Calculated properties

formula	case	functional	remark	initial-state O 1s core-level binding energy shift relative to the O average in the defect-free film [eV]	ΔE_B(O 1s, initial state) with respect to the same site in the defect-free cell [eV]
amorphous InGaZnO4 (cooled at 270 K/ps)	O atom (bonded to 3 In and 1 Zn; 3.01 Å from the defect) at an O vacancy holding two H (charge +2; as one H on metal and a hydroxyl; the missing O was bonded to 2 In, 1 Ga and 1 Zn; nearest metals Ga at 1.7 Å, Zn at 2.2 Å, In at 2.3 Å, In at 2.3 Å and In at 3.7 Å)	DFT (r2SCAN)	not checked against measurements; a learned potential made the glass; without the cell's charged background, about 0.2 eV higher per unit of positive charge; with the core hole its sign may differ	-0.04	0.34